Simulation summary

Compound & Symmetry & Case & Functional & Remark & Result \\
\hline
Al & Fm3̄m & sheared along [001] on (110), cell otherwise free to relax & PBEsol & the same calculation in r2SCAN missed its lab check; in r2SCAN an instability sets in before the peak & theoretical strength in shear τth (first local maximum of the Cauchy stress) 8.57 GPa \\
GaAs & F4̄3m & ordered alloy with C substituting for 1 of 8 Ga atoms, Ga₇CAs₈ (F4̄3m), uncharged cell, pure shear stress on (111) along [112̄], other stresses zero & RPBE & not checked against measurements; earlier instabilities weren't tested & theoretical strength in shear τth (first local maximum of the Cauchy stress) 4.29 GPa; engineering shear strain at peak shear stress 28 %; Δτ_ideal/τ_ideal(pure host) -19.0 % \\
LiNbO₃ & R3c & LiNbO₃ structure, sheared on the (0001) plane in the [21̄1̄0] direction, all other stresses zero & RPBE & the same calculation in r2SCAN missed its lab check & theoretical strength in shear τth (first local maximum of the Cauchy stress) 2.68 GPa \\
Au & Fm-3m & in shear on (111) along [-1-12], other stresses relaxed & r2SCAN & this method missed its lab check; in r2SCAN an instability sets in before the peak & theoretical strength in shear τth (first local maximum of the Cauchy stress) 1.70 GPa; theoretical shear strength normalised by the shear modulus 0.137 \\
GaN & P6₃mc & ordered alloy with Al substituting for 1 of 4 Ga atoms, wurtzite phase, neutral P3m1 Ga₃AlN₄ cell with complete (0001) layers of Al, sheared on the (101̄0) plane in the [1̄21̄0] direction, remaining stresses relaxed to zero & PBEsol & not checked against measurements; earlier instabilities weren't tested & theoretical strength in shear τth (first local maximum of the Cauchy stress) 18.8 GPa; engineering shear strain at peak shear stress 26.3 %; Δτ_ideal/τ_ideal(pure host) -2.0 % \\
Ag & Fm3̄m & sheared along [112̄] on (111), cell otherwise free to relax & RPBE & the same calculation in r2SCAN missed its lab check; so low a stress is rough, and there may be a later peak & theoretical strength in shear τth (first local maximum of the Cauchy stress) 1.03 GPa \\
Si₃N₄ & P6₃/m & β-Si₃N₄-type phase, (0001)[1̄21̄0] slip system, shear with all other strains free to relax & RPBE & the same calculation in r2SCAN missed its lab check; the crystal gives way abruptly & theoretical strength in shear τth (first local maximum of the Cauchy stress) 26.0 GPa \\
SiC & F-43m & in shear on (111) along [-1-12], other stresses relaxed & HSE06 on r²SCAN geometries & the same calculation in r2SCAN missed its lab check & ideal shear strength (estimated at the r2SCAN peak strain) 57.8 GPa \\
Si & Fd-3m & ordered alloy with Te on 1 of 16 Si sites, neutral Si15Te cell of symmetry F-43m, in shear on (111) along [11-2], other stresses relaxed & HSE06 on r²SCAN geometries & not checked against measurements; a rough estimate, from a coarse k-mesh; another distortion may set in much earlier; the functionals may not fail in the same way; earlier instabilities weren't tested & ideal shear strength (estimated at the r2SCAN peak strain) 8.03 GPa \\
C & Fd3̄m & ordered alloy with N substituting for 1 of 16 C atoms, C₁₅N (R3m), uncharged cell, pure shear stress on (111) along [112̄], other stresses zero & HSE06 on r²SCAN geometries & not checked against measurements; a rough estimate, from a coarse k-mesh; the cell distorts with no load, and only one orientation of that was followed; earlier instabilities weren't tested & ideal shear strength (estimated at the r2SCAN peak strain) 38.8 GPa \\
LiTaO₃ & R3c & LiNbO₃ structure, sheared on the (0001) plane in the [21̄1̄0] direction, all other stresses zero & RPBE & the same calculation in r2SCAN missed its lab check & theoretical strength in shear τth (first local maximum of the Cauchy stress) 4.77 GPa \\
MgO & Fm-3m & in shear on (110) along [1-10], other stresses relaxed & r2SCAN & this method missed its lab check; in r2SCAN an instability sets in before the peak & theoretical strength in shear τth (first local maximum of the Cauchy stress) 16.0 GPa; theoretical shear strength normalised by the shear modulus 0.143 \\
RuAl & Pm3̄m & sheared along [11̄1] on (110), cell otherwise free to relax & r2SCAN & this method missed its lab check; in r2SCAN an instability sets in before the peak & theoretical strength in shear τth (first local maximum of the Cauchy stress) 19.1 GPa; theoretical shear strength normalised by the shear modulus 0.186 \\
Ge & Fd3̄m & ordered alloy with Si substituting for 1 of 2 Ge atoms, GeSi (F4̄3m), uncharged cell, pure shear stress on (111) along [112̄], other stresses zero & r2SCAN & not checked against measurements; earlier instabilities weren't tested & theoretical strength in shear τth (first local maximum of the Cauchy stress) 8.02 GPa; engineering shear strain at peak shear stress 31.5 %; Δτ_ideal/τ_ideal(pure host) 29.6 % \\
TiN & Fm-3m & under a constant hydrostatic tension of 2 GPa, in shear on (110) along [1-10], other stresses relaxed, stress and strain counted from the hydrostatic state & RPBE & not checked against measurements; in r2SCAN an instability sets in before the peak & theoretical strength in shear τth (first local maximum of the Cauchy stress) 24.1 GPa; engineering shear strain at peak shear stress 19 % \\
ZrB2 & P6/mmm & AlB2-type structure, in shear on (10-10) along [0001], other stresses relaxed & PBEsol & the same calculation in r2SCAN missed its lab check; the crystal gives way abruptly & theoretical strength in shear τth (first local maximum of the Cauchy stress) 53.0 GPa \\
AlN & P6₃mc & wurtzite-type, sheared along [1̄21̄0] on (101̄1) with the remaining stresses relaxed to zero & HSE06 on r²SCAN geometries & the same calculation in r2SCAN missed its lab check & ideal shear strength (estimated at the r2SCAN peak strain) 22.5 GPa \\
MoSi₂ & I4/mmm & C11b-type, sheared along [100] on the (001) plane, remaining stresses relaxed to zero & RPBE & the same calculation in r2SCAN missed its lab check & theoretical strength in shear τth (first local maximum of the Cauchy stress) 33.0 GPa \\
HfO₂ & P2₁/c & baddeleyite type, a < b < c, β = 100°, shear plane (110), shear direction [001], all other σij = 0 & RPBE & the same calculation in r2SCAN missed its lab check & theoretical strength in shear τth (first local maximum of the Cauchy stress) 6.27 GPa \\
Al₂O₃ & R3̄c & corundum-type, under pure shear stress along [01̄11] on (011̄2) & HSE06 on r²SCAN geometries & the same calculation in r2SCAN missed its lab check & ideal shear strength (estimated at the r2SCAN peak strain) 29.9 GPa \\
NiSi & Pnma & MnP structure with b < a < c, sheared on the (101) plane in the [010] direction, remaining stresses relaxed to zero & PBEsol & the same calculation in r2SCAN missed its lab check; not well converged with the k-mesh, so an early peak may not be real; the crystal gives way abruptly & theoretical strength in shear τth (first local maximum of the Cauchy stress) 12.5 GPa \\
NiAl & Pm-3m & in shear on (110) along [001], other stresses relaxed & RPBE & the same calculation in r2SCAN missed its lab check; in r2SCAN an instability sets in before the peak & theoretical strength in shear τth (first local maximum of the Cauchy stress) 14.7 GPa \\
BN & F4̄3m & sheared along [11̄0] on (111), cell otherwise free to relax & r2SCAN & this method missed its lab check & theoretical strength in shear τth (first local maximum of the Cauchy stress) 75.5 GPa; theoretical shear strength normalised by the shear modulus 0.209 \\
Ir & Fm3̄m & sheared along [112̄] on (111), cell otherwise free to relax & PBEsol & the same calculation in r2SCAN missed its lab check; in r2SCAN an instability sets in before the peak & theoretical strength in shear τth (first local maximum of the Cauchy stress) 20.7 GPa \\
Cu & Fm3̄m & sheared along [100] on (001), cell otherwise free to relax & RPBE & the same calculation in r2SCAN missed its lab check & theoretical strength in shear τth (first local maximum of the Cauchy stress) 5.52 GPa \\
Ti & P6₃/mmc & sheared along [11̄00] on (0001), cell otherwise free to relax & r2SCAN & this method missed its lab check; in r2SCAN the structure is unstable, or nearly so, even before it's strained; sensitive to the electronic smearing; earlier instabilities weren't tested & theoretical strength in shear τth (first local maximum of the Cauchy stress) 6.43 GPa; theoretical shear strength normalised by the shear modulus 0.122 \\
ZnO & P6₃mc & wurtzite-type, sheared along [0001] on (112̄0) with the remaining stresses relaxed to zero & HSE06 on r²SCAN geometries & the same calculation in r2SCAN missed its lab check; in r2SCAN an instability sets in before the peak & ideal shear strength (estimated at the r2SCAN peak strain) 11.7 GPa \\
Pt & Fm-3m & in shear on (001) along [100], other stresses relaxed & RPBE & the same calculation in r2SCAN missed its lab check; sensitive to the electronic smearing & theoretical strength in shear τth (first local maximum of the Cauchy stress) 1.68 GPa \\
Ta & Im3̄m & (112)[1̄1̄1] shear superimposed on a constant hydrostatic tensile stress of 2 GPa, other stress components relaxed, stress and strain relative to the hydrostatic state & RPBE & not checked against measurements; in r2SCAN an instability sets in before the peak & theoretical strength in shear τth (first local maximum of the Cauchy stress) 5.76 GPa; engineering shear strain at peak shear stress 19.1 % \\
InP & F4̄3m & ordered alloy with S substituting for 1 of 8 P atoms, In₈P₇S (F4̄3m), uncharged cell, pure shear stress on (111) along [112̄], other stresses zero & r2SCAN & not checked against measurements; another distortion may set in much earlier; earlier instabilities weren't tested & theoretical strength in shear τth (first local maximum of the Cauchy stress) 3.11 GPa; engineering shear strain at peak shear stress 43.9 %; Δτ_ideal/τ_ideal(pure host) -34.6 % \\
AlAs & F-43m & in shear on (111) along [11-2], other stresses relaxed & HSE06 on r²SCAN geometries & the same calculation in r2SCAN missed its lab check; another distortion may set in much earlier & ideal shear strength (estimated at the r2SCAN peak strain) 6.47 GPa \\
TaAl3 & I4/mmm & D022 structure, in shear on (010) along [100], other stresses relaxed & PBEsol & the same calculation in r2SCAN missed its lab check & theoretical strength in shear τth (first local maximum of the Cauchy stress) 23.4 GPa \\